Simulation summary

Q: What does PW91 give for rhombohedral gallium phosphide GaP in R-3m, rhombohedral (biaxially strained by +0.75% in the (0001) plane)?
A: The calculated max. energy gap near EF is 0.864 eV and the calculated energy separation between the highest filled and lowest empty states is 0.864 eV.
Measurements on unstrained GaP (zincblende, F-43m) find a band gap of 2.25 eV (300 K).

Q: What does PBEsol give for tetragonal ordered Rb0.5Na0.5F in P4/mmm, tetragonal?
A: The calculated band gap Eg is 4.75 eV.

Q: What does SCAN give for a neutral vacancy on the Ba sublattice (site 1 of 2) in tetragonal barium hafnium lead oxide Ba3HfPb2O9 in P4/mmm, tetragonal (30-atom host supercell, chemical potentials taken from the elemental phases) (remark: doubtful: it includes the strain energy of another functional's geometry)?
A: The E_f is 9.93 eV.

Task: estimate the PET-MAD-S 1.6+D3(BJ) (machine-learned potential) result for the (100) surface of HgMg2SeTe2 in Imm2 (6.7 Å film).
Answer: surface energy γ 0.45 J/m^2

Q: What does PBEsol give for a (10-11)-oriented surface of hexagonal titanium oxide TiO2 in P6_222, hexagonal (7.8-Å-thick slab)?
A: The calculated band gap Eg is 3.41 eV.
Experimentally, bulk TiO2 (anatase, I41/amd) has a band gap of 3.2 eV (bulk value).

Q: What does PBE give for rhombohedral ordered Mg0.4Zn0.6O in R3m, rhombohedral?
A: The formation energy per atom is -1.91 eV per atom.

Task: estimate the PBEsol result for a substitutional Si impurity at the C site in cubic tin carbide Sn5C3 in P-43m, cubic (16.7% Si substitution).
Answer: near-Fermi-level density of states (DOS, window half-width ≈ 0.4 eV) 0.282 states/eV per atom

Task: estimate the PET-OMat-S (machine-learned potential) result for In3GaN2As2 in Fmm2.
Answer: polycrystalline shear modulus in the Voigt-Reuss-Hill approximation 33.18 GPa, Hill Young's modulus EH 86.92 GPa, highest Γ-point phonon frequency of the simulation cell 462.6 cm⁻¹, E_mix (ref. Ga2NAs and In2NAs, both P-4m2) 0.357 meV atom⁻¹, Hill-averaged Poisson ratio 0.310 and empirically estimated Vickers hardness 5.010 GPa

Q: What does PBE give for a (0001)-oriented surface of rhombohedral ordered Sn0.5Ge0.5 in R-3m, rhombohedral (hydrogen-terminated film, 14.4 Å thick)?
A: The film thickness t between the outermost non-hydrogen atom centers is 11.35 Å and the smallest separation between two non-hydrogen atoms is 2.488 Å.

Q: What does vdW-DF2 give for a (110)-oriented surface of zincblende InP (12.5-Å-thick slab) (remark: doubtful: it includes the strain energy of another functional's geometry)?
A: The surface energy γ is 0.61 J/m^2.
In experiments on it, the surface energy is 0.86 J/m² (single crystal, (110) face, indentation bend fracture).

Q: What does PBEsol give for Nb substituting for Sn (site 1 of 2) in Sn3GeO8 in Cmmm (1 in 6) (remark: doubtful: the moment doesn't fit the electron count, so bands are partly filled on this k-mesh)?
A: The total spin magnetic moment of the cell is 0.645 Bohr magnetons and the largest single-site spin moment (m_max) is 0.391 Bohr magnetons.

Task: estimate the PBEsol result for a neutral In vacancy (next to 3 As and 1 Sb) in In2AsSb in R3m (32-atom cell).
Answer: average outward displacement of the defect's nearest neighbors -0.377 Å and maximum atomic displacement in the host lattice 0.865 Å